## Ta4NbN5 (space group Amm2), -1% biaxial strain in the (001) plane
PBEsol results
density of electronic states g(E) within roughly 0.2 eV on either side of the Fermi level: 0.046 states/eV per atom
total energy per atom referenced to zero strain: 5.843 meV per atom
mean in-plane normal stress in the tension-positive convention: -8.421 GPa